Formula & Space group & Case & Theory & Result \\
\hline
BaCuSi & P6$_3$/mmc & - & r2SCAN & density of states within about 0.2 eV of the Fermi level 0.647 states/eV per atom \\
Zr$_2$Fe$_2$RhPdAl$_2$ & P-4m2 & with the lattice vectors of Ti$_2$Fe$_2$RhPdAl$_2$ & mBEEF & density of states within about 0.2 eV of the Fermi level 0.435 states/eV per atom \\
RuCuAl$_4$ & C2/m & uniaxial strain ε = -3% along [100] & MS-B86bl & density of states within about 0.2 eV of the Fermi level 0.199 states/eV per atom \\
C$_3$Si$_7$ & Cm & under biaxial strain of +2.4% in the (001) plane & v2-sregTM & density of states within about 0.2 eV of the Fermi level 0.095 states/eV per atom \\
Ni4Cu5 & I4/mmm & - & LDA & density of states within about 0.2 eV of the Fermi level 1.143 states/eV per atom; spin polarisation near the Fermi level -5.40 %; largest spin moment on one atom 0.031 μB \\
Y$_3$Te$_2$S$_2$ & C2/m & - & PBEsol & density of states within about 0.2 eV of the Fermi level 0.383 states/eV per atom \\
CaPt$_2$GaPb & P4/nmm & - & optB88-vdW & density of states within about 0.2 eV of the Fermi level 0.521 states/eV per atom \\
W$_2$RuCo$_5$ & Amm2 & - & WC & density of states within about 0.2 eV of the Fermi level 0.889 states/eV per atom \\